We ran r2SCAN+D3(BJ) on monoclinic ScSb2Se2S2Br (C2/m, no. 12) (uniaxial strain ∥ [010]: +2%, transverse dimensions constant) (remark: without LO-TO splitting) and found that its highest phonon wavenumber at q = 0 (without LO–TO splitting) is 291 cm-1.
When orthorhombic Ba2C3 (Pnnm, no. 58) is calculated with MACE-MPA-0+D3(BJ) (machine-learned potential) (remark: doubtful: it relaxed to a cell whose proportions differ from the given one's by over 8%; without LO-TO splitting), the highest phonon wavenumber at q = 0 (without LO–TO splitting) is 1699 cm-1.